Simulation summary

According to DFT (r2SCAN), Li2In (Cmcm) has a density of 3.84 g/cm³, an energy above competing phases of -11 meV/atom, a cohesive energy of 2.21 eV/atom and a states at Fermi level of 0.24 per eV per atom.

At the r2SCAN+rVV10 level, CsBeInF4 (Pnma) shows a formation energy of -2.93 eV/atom.

At the r2SCANh level, TlFeO2 (I-42d) shows a band gap by r2SCANh of 3.11 eV and an excess of the least direct gap over the band gap by r2SCANh of 0.07 eV.

According to DFT (r2SCAN), TlVO2F2 (Ama2) has a density of 5.72 g/cm³, an energy above competing phases of 1 meV/atom and a cohesive energy of 4.83 eV/atom.

According to DFT (r2SCAN), Li2TiWO6 (R3) has a volume of 10.5 Å³/atom.

According to rev-vdW-DF2, Hg3SiF6 (P2/m) has a calculated band gap of 0.89 eV.

According to DFT (PBEsol), ZnGaAl2Sb4 (I-42m) has a mean linear thermal expansion at 300 K in the full quasi-harmonic approximation by PBEsol of 5.4 10⁻⁶/K and a share of the other modes' expansion at 300 K that stiffening modes cancel, by PBEsol of 42 %.

According to a calculation of effective masses (r2SCAN on HSE06's structure, without spin-orbit coupling), Tl2GeF6 (P-3m1) has a hole mass in the lightest direction of 1.62 mₑ, a hole mass in the heaviest direction of 7.22 mₑ, a holes' distance to the next band at their edge of 0.34 eV, an electrons' least distance to the next band, among the states near their edge of 1.39 eV, a holes' least distance to the next band, among the states near their edge of 0.00 eV and a mean mass of the heavier carrier in r2SCAN of 2.18 mₑ.

At the hybrid DFT (HSE06) level, BAsF6 (R-3) shows a calculated least direct gap of 6.44 eV.

According to DFT (r2SCAN), As2Se3 (R-3m) (temperature: 600, doping: 20) has a two-signed Seebeck coefficient at 600 K of 0 μV/K and a ratio of the best axis's power factor to that of a mix of grains, with electrons of 1.14.

According to DFT (LDA), ThRu (Pm-3m) has a formation energy of -0.24 eV/atom. When ThRu (orthorhombic, Cmcm) is measured, the formation enthalpy is -121.8 kJ/mol (298 K).

At the DFT (r2SCAN) level, CsCuF4 (I4/mcm) shows a magnetic moment of 0.00 μB/atom.